DFT results

Q: What does HSEsol give for the point defect Mg_{In} (12-fold site) in tetragonal In5CoDy (space group P4/mmm) (site fraction 1/20)?
A: The density of states within about 0.4 eV of the Fermi level is 0.330 states/eV per atom, the spin polarisation near the Fermi level is 0.05 %, the net spin moment of the cell is 25.36 μB and the largest spin moment on one atom is 5.095 μB.

Q: What does r2SCAN give for the point defect Hf_{Ta} in tetragonal TaTi2Sb (space group P42/mmc) (site fraction 1/8)?
A: The lattice constant a is 5.214 Å, the lattice constant c is 5.298 Å, the mean distance from the doped site to its 14 nearest neighbours is 3.072 Å and the change in volume per atom is 0.818 %.

Q: What does optB88-vdW give for the (110) facet of tetragonal NiNb (space group P4/mmm) (9.6 Å thick film)?
A: The density of states within about 0.2 eV of the Fermi level is 1.080 states/eV per atom.

Q: What does PBEsol give for CsClF2 (space group Pnnm)?
A: The lowest optical phonon at the zone centre (negative if imaginary) is 24.01 cm⁻¹.

Task: estimate the r2SCANh result for KSrBr3 (space group R-3).
Answer: calculated widest gap near the Fermi level 5.899 eV and calculated gap between filled and empty levels 5.899 eV

Task: estimate the vdW-DF result for cubic ZnRhFeTa (space group F-43m).
Answer: density of states within about 0.2 eV of the Fermi level 0.186 states/eV per atom and mean Fermi velocity 2.966 10⁵ m/s

Q: What does PBEsol give for the point defect Sb_{Ge} in hexagonal Rh3La2Ge (space group P63/mmc) (site fraction 1/6)?
A: The substitution energy is 0.00 eV.

Task: estimate the r2SCAN result for the (100) facet of tetragonal RhLaBa2 (space group P4/nmm) (6.1 Å thick film).
Answer: mean distance to the nearest neighbour 3.046 Å, distance between the film's outermost nuclei 4.832 Å and shortest distance between two atoms 2.498 Å

Task: estimate the optPBE-vdW result for the (10-10) facet of hexagonal GaIrFe (space group P-62m) (4.1 Å thick film).
Answer: density of states within about 0.2 eV of the Fermi level 1.063 states/eV per atom, spin polarisation near the Fermi level -31.84 % and largest spin moment on one atom 2.751 μB

Q: What does LDA give for rhombohedral SrBaPBr (space group R3m) (remark: doubtful)?
A: The hole mass (harmonic mean over directions) is 1.500 m_e.

Q: What does HSE06 give for trigonal Zr2YN3 (space group P-3m1)?
A: The density of states within about 0.2 eV of the Fermi level is 0.227 states/eV per atom.

Task: estimate the r2SCAN result for a film with its surfaces parallel to the (110) planes of thorium monoselenide (ThSe) (thickness of about 10 Å, with substitution of the outermost Th by Y).
Answer: work function 2.20 eV